At the DFT (r2SCAN) level, tetragonal Sc₂HfZn in P4/mmm, #123 shows an incompressibility of 80 GPa.

At the r2SCAN+rVV10 level, AgBiO2 in P21/m shows an incompressibility of 53 GPa.

At the r2SCAN+rVV10 level, La3Bi2Sb in Immm shows an incompressibility of 54 GPa.

At the DFT (r2SCAN) level, tetragonal CeCoSb₂ in P4/nmm, #129 shows an incompressibility of 50 GPa.

According to r2SCAN+rVV10, tetragonal Sn₄BiSb₅ in I4/mmm, #139 has an incompressibility of 60 GPa.

At the DFT (r2SCAN) level, rhombohedral BaMg₄Ag₂ in R3̄m, #166 shows an incompressibility of 36 GPa.

According to DFT (r2SCAN), orthorhombic ordered Sr₀.₅Ca₀.₅Au₂ in Immm, #71 has an incompressibility of 63 GPa.

At the DFT (r2SCAN) level, orthorhombic ScHfZr₄ in Immm, #71 shows an incompressibility of 95 GPa.